formula; symmetry; system; method; remark; result
Ba₂AuSb; P4/mmm; neutral gold vacancy, 32-atom simulation cell, with respect to the elemental phases; vdW-DF2; doubtful: it includes the strain energy of another functional's geometry; formation energy 1.48 eV
ZrPdAl5; P4/mmm; Zn substituting for Al (11-fold site), 1 in 20; HSE03; -; density of states within about 0.4 eV of the Fermi level 0.318 states/eV per atom
YHf2Ni9; C2/m; neutral Ni vacancy (site 2 of 3), 36-atom cell; r²SCAN; -; density of states within about 0.4 eV of the Fermi level 0.904 states/eV per atom
HfZrTaTe₄Se₂; Cm; -; r2SCAN+D3(BJ); -; volume 27.8 Å³ per atom
Co₄NiAl₅; P4/mmm; -; MACE-MPA-0 (machine-learned potential); -; formation energy -0.62 eV per atom
TiCoGe; -; slab cut parallel to the (101̄0) plane, film thickness ~10 Å, plane indexed on the ordered lattice; HSE; -; density of states within about 0.2 eV of the Fermi level 0.645 states/eV per atom
Al4B2As3Sb3; Cm; Se substituting for As (next to 1 B), 16.7% Se; HSE; doubtful; calculated widest gap near the Fermi level 0.648 eV
In4Ga4P3As5; P3m1; Al substituting for Ga (site 3 of 4), 1 in 12; GGA-PBEsol; -; substitution energy -0.26 eV
FeNi₇; I4/mmm; neutral nickel vacancy (next to 2 Fe and 10 Ni), simulation box of 32 atoms; r²SCAN; -; "mean outward shift of the defect site's first shell of neighbours -0.025 Å; largest shift of a host atom 0.072 Å"
Ti₃Sn; I4/mmm; (100) face, 6.0 Å thin film; r2SCAN+D3(BJ); -; surface energy 2.09 J/m²
Hf₂Zr₂C₃; P1̄; oxygen incorporated on the carbon sublattice (next to 3 Hf and 3 Zr), site fraction 1/12; r²SCAN; -; density of states within about 0.4 eV of the Fermi level 0.335 states/eV per atom
CaLa₃Te₄; Cmmm; -; HSE; -; density of states within about 0.4 eV of the Fermi level 0.469 states/eV per atom